Simulation summary

Calculations on OH adsorbed on amorphous HfO2 with 6.7 OH per nm² (coverage 0.84 per nm², intact) with r²SCAN+rVV10 (remark: not checked against measurements; one small patch, and a learned potential made the glass) yield an adsorption energy (negative if bound) of -1.65 eV. With ωB97M-V//r²SCAN+rVV10, we obtain for GaCl3/α-quartz SiO2(0001), geminal silanol density 9.7 nm⁻² (not dissociated, surface concentration 0.70E14 cm-2) (remark: the same calculation in r2SCAN+rVV10 missed its lab check; counts from the monomer, though the vapour can be largely dimers) an adsorption energy (negative if bound) of -1.20 eV. With r²SCAN+rVV10, we obtain for CF3COOH/Ir(111), clean surface (not dissociated, surface concentration 0.98E14 cm-2) (remark: this method missed its lab check) an adsorption energy (negative if bound) of -0.94 eV. With r²SCAN+rVV10, we obtain for SiMe2(NMe2)2 adsorbed on hydroxylated rutile SnO2(110), with 4.7 terminal OH and 4.7 bridging OH per nm² (not dissociated, surface concentration 0.78E14 cm-2) (remark: not checked against measurements; depends on the slab's thickness) an adsorption energy (negative if bound) of -0.80 eV. Calculations on SiCl3 adsorbed on hydroxylated α-Al2O3(0001), with 15.3 bridging OH per nm² (coverage 0.73 per nm², intact) with HSE06-D3//r²SCAN+rVV10 (remark: not checked against measurements; a bond of the surface opens) yield an adsorption energy (negative if bound) of -1.16 eV. With HSE06-D3//r²SCAN+rVV10, we obtain for CO adsorbed on Si(110)-(1×1)-H with monolayer H termination of the top Si atoms (not dissociated, surface concentration 0.80E14 cm-2) (remark: not checked against measurements) an adsorption energy (negative if bound) of -0.12 eV. Calculations on (benzene)(1,3-cyclohexadiene)ruthenium adsorbed on bare RuAl(110) (not dissociated, surface concentration 1.00E14 cm-2) with rev-vdW-DF2 (remark: the same calculation in r2SCAN+rVV10 missed its lab check; partly dissociated, with a bond stretched by over 18%; at best metastable, as a reacted form is lower in r2SCAN+rVV10) yield an adsorption energy (negative if bound) of -2.41 eV. With r²SCAN+rVV10//rev-vdW-DF2, we obtain for CH2CCH2* on Mo(321) (remark: the same calculation in rev-vdW-DF2 missed its lab check) an adsorption energy (negative if bound) of -3.38 eV and a formation energy (against CH4(g) and H2(g)) of 1.82 eV. With r²SCAN+rVV10, we obtain for SOCl2 adsorbed on bare monoclinic ZrO2(-111) (coverage 0.75 per nm², intact) (remark: not checked against measurements; at best metastable, as a reacted form is lower in r2SCAN+rVV10) an adsorption energy (negative if bound) of -1.24 eV. With HSE06-D3//r²SCAN+rVV10, we obtain for W(NtBu)2(NMe2)2 adsorbed on fluorinated β-Ga2O3(010), with 2.9 terminal F and 8.7 bridging F per nm² (not dissociated, surface concentration 0.49E14 cm-2) (remark: not checked against measurements; the surface is metastable, as it has a lower form) an adsorption energy (negative if bound) of -3.02 eV. With RPBE-D3//r²SCAN+rVV10, we obtain for a freestanding WSe2 monolayer with adsorbed H2 (not dissociated, surface concentration 0.66E14 cm-2) (remark: not checked against measurements) an adsorption energy (negative if bound) of -0.06 eV. With ωB97M-V//r²SCAN+rVV10, we obtain for NH3 at the H-terminated 4H-SiC(000-1) surface, one H atom per topmost C (not dissociated, surface concentration 1.02E14 cm-2) (remark: not checked against measurements) an adsorption energy (negative if bound) of -0.15 eV. With HSE06-D3//r²SCAN+rVV10, we obtain for SiH2(NEt2)2 adsorbed on bare bixbyite Y2O3(111) (not dissociated, surface concentration 0.52E14 cm-2) (remark: not checked against measurements) an adsorption energy (negative if bound) of -2.70 eV. With r²SCAN+rVV10//rev-vdW-DF2, we obtain for Ni(tmeda)Cl2 adsorbed on Ni/Si-terminated NiSi(111) (tmeda: tetramethylethylenediamine) (remark: the same calculation in rev-vdW-DF2 missed its lab check; may be bound too weakly, as this method favours another spin) an adsorption energy (negative if bound) of -2.18 eV and a formation energy (against Ni(s), CH4(g), NH3(g), HCl(g) and H2(g)) of 2.89 eV. With rev-vdW-DF2, we obtain for SO2 on the TiN(111) surface passivated by a complete layer of NH where the next N layer would be (not dissociated, surface concentration 1.08E14 cm-2) (remark: not checked against measurements; an idealized termination) an adsorption energy (negative if bound) of -0.69 eV. Calculations on Cl2 adsorbed on germanium (100)-(2×1) terminated with one H per dimer atom (not dissociated, surface concentration 0.78E14 cm-2) with RPBE-D3//r²SCAN+rVV10 (remark: not checked against measurements; at best metastable, as a reacted form is lower in r2SCAN+rVV10) yield an adsorption energy (negative if bound) of -0.29 eV.